Calculated properties

| crystal | space group | case | functional | mean outward shift of the defect site's first shell of neighbours [Å] | largest shift of a host atom [Å] |
|---|---|---|---|---|---|
| intermetallic LiYHfZr | P3m1 | neutral lithium on the zirconium site, 36-atom host supercell | DFT (PBEsol) | -0.024 | 0.111 |
| ScInO3 (scandium indium oxide) | R32 | neutral scandium on the indium site, 40-atom host supercell | DFT (PBEsol) | -0.053 | 0.070 |
| InAlPSb | Pmm2 | neutral vacant antimony site, 32-atom host supercell | DFT (PBE) | -0.173 | 0.617 |
| AuAgTe4 (gold silver telluride) | P2/c | neutral vacant silver site, 24-atom host supercell | DFT (r2SCAN) | -0.063 | 0.185 |
| cubic Nb3Sn | - | neutral vacant niobium site, 32-atom host supercell | DFT (PBEsol) | 0.016 | 0.060 |
| MgCu2ZrC2 (magnesium copper zirconium carbide) | P4/mmm | neutral vacant copper site, 24-atom host supercell | DFT (PBE) | 0.006 | 0.094 |
| Sc2In3Al3N8 | Cm | neutral In-on-Al antisite (site 3 of 3), 32-atom cell | DFT (PBE) | 0.199 | 0.210 |
| Hf2CO | R-3m | neutral O vacancy, 28-atom cell | DFT (r2SCAN) | -0.031 | 0.088 |
| ScTi3N4 | Pm-3m | neutral N vacancy (next to 2 Sc and 4 Ti), 32-atom cell | DFT (PBE) | 0.085 | 0.123 |
| HfTi3N4 (hafnium titanium nitride) | R-3m | neutral vacant titanium site (site 1 of 2), 32-atom host supercell | DFT (r2SCAN) | 0.085 | 0.086 |
| SnGe | P3m1 | neutral Ge vacancy (next to 3 Ge and 1 Sn), 32-atom cell | DFT (PBE) | -0.532 | 2.072 |
| GeSi4C5 | R3m | neutral Si-on-C antisite (site 3 of 5), 40-atom cell | DFT (PBE) | 0.215 | 0.322 |
| Mg2Ni3Ga | R-3m | neutral Ga vacancy, 24-atom cell | DFT (PBEsol) | -0.021 | 0.067 |
| orthorhombic InS | Pnnm | neutral S vacancy, 32-atom cell | DFT (PBEsol) | -0.340 | 0.389 |
| Na2CuTiS4 (sodium copper titanium sulfide) | P-6m2 | neutral vacant copper site, 32-atom host supercell | DFT (PBEsol) | 0.163 | 0.178 |
| YSc5N6 (yttrium scandium nitride) | C2/m | neutral vacant nitrogen site (next to 5 Sc and 1 Y), 36-atom host supercell | DFT (r2SCAN) | 0.080 | 0.101 |
| W4SeTe7 | Pm | neutral selenium on the tellurium site (site 4 of 7), 24-atom host supercell | rev-vdW-DF2 | -0.044 | 0.060 |
| Ga4AlSb5 (gallium aluminum antimonide) | Cm | neutral vacant gallium site (site 1 of 2), 30-atom host supercell | DFT (r2SCAN) | -0.312 | 0.355 |
| NaNCO | R3m | neutral N vacancy, 32-atom cell | DFT (PBE) | -0.400 | 0.401 |
| In4AlPAs4 | Cm | neutral In vacancy (site 1 of 4), 30-atom cell | DFT (r2SCAN) | -0.276 | 0.382 |
| Mg2InAl3O8 (magnesium indium aluminum oxide) | Cm | neutral vacant oxygen site (site 6 of 8), 56-atom host supercell | DFT (PBE) | 0.040 | 0.678 |
| anatase TiO2 | - | neutral vacant oxygen site, 30-atom host supercell | DFT (PBEsol) | 0.212 | 0.216 |
| TaNbN2 (tantalum niobium nitride) | Pmm2 | neutral tantalum on the niobium site, 32-atom host supercell | DFT (PBE) | -0.010 | 0.011 |
| Sb2AsS2 | C2/m | neutral S-on-As antisite, 30-atom cell | PBE+D3(BJ) | 0.054 | 0.115 |